At the r2SCAN level, CsBeAlP2 (I-4m2, tetragonal) shows a total magnetic moment per atom of 0.0 μB per atom.